DFT results

| Crystal | System | Functional | Remark | Result |
|---|---|---|---|---|
| a free-standing (0001) film of 10 cation layers cut from wurtzite (P63mc) ZnO | 2×2 cell, with 2 × (F⁻ added on the positive face and H⁺ added on the negative face) per 36 Å² cell | r2SCAN+rVV10 | not checked against measurements | effective coordination number in cation layer 7, counted from the positively polarized surface 4.0; effective coordination number in cation layer 8, counted from the positively polarized surface 4.0; effective coordination number in cation layer 9, counted from the positively polarized surface 4.0; effective coordination number in cation layer 10, counted from the positively polarized surface 3.8 |
| unsupported (101) nanosheet comprising 8 cationic layers of orthorhombic Pca21-Hf<sub>0.5</sub>Zr<sub>0.5</sub>O<sub>2</sub> | polar axis c, Hf and Zr in alternate planes, with 1 × (3 O replaced by 2 N) on each face per 37 Å² cell, faces named by its polarization as cut | r2SCAN+rVV10 | not checked against measurements; the film left that phase as it relaxed, and what it became depends on the search | effective coordination number in cation layer 7, counted from the positively polarized surface 6.1; effective coordination number in cation layer 8, counted from the positively polarized surface 4.7 |